Formula  Space group  Theory  Shear modulus [GPa]  Young's modulus [GPa]
Y5Pb3  P63/mcm, hexagonal  r²SCAN+rVV10  46  111